La21Fe8C12Bi7 (Fm-3m), (100) surface, ending in half a plane of C over 4 La and, on the other side, ending in half a plane of C over La5Bi5 by r²SCAN -> γ_avg 0.85 J m⁻², average isotropic surface stress (positive = tensile) 0.9 N/m
Mg23Al30 (R-3), (01-12) surface, ending in Mg (out of MgAl) over Mg, MgAl and Al and, on the other side, ending in Al (out of MgAl) over Al, Al, Mg, Al, MgAl, Al, 2 Mg, MgAl, Al, MgAl, MgAl, MgAl, MgAl, Al, MgAl2, MgAl2, Al, MgAl, MgAl, MgAl, MgAl, Al, MgAl, 2 Mg, Al, MgAl, Al, Mg, Al, Al, MgAl and Mg by r²SCAN -> γ_avg 0.85 J m⁻², average isotropic surface stress (positive = tensile) 1.0 N/m
(100)-oriented La₄Pd₃Si surface (Pmm2), top layer La₂Pd₂, then La₂PdSi and, on the other side, top layer La₂PdSi, then La₂Pd₂ by r²SCAN -> γ_avg 1.12 J m⁻², average isotropic surface stress (positive = tensile) 1.2 N/m
(100)-oriented YNi₄Al₈ surface (I4/mmm), top layer Al, then Al and 4 Ni and, on the other side, top layer YAl₄, then Al by r²SCAN -> γ_avg 1.59 J m⁻², average isotropic surface stress (positive = tensile) 2.5 N/m